With HSE06, we obtain for intermetallic TiTaCu [P4/nmm] a density of states within about 0.4 eV of the Fermi level of 0.748 states/eV per atom. With PBEsol, we obtain for intermetallic LaYPt₄Ga₄ [P4mm] (1 + 1 superlattice) a volume of 18.5 Å³ per atom.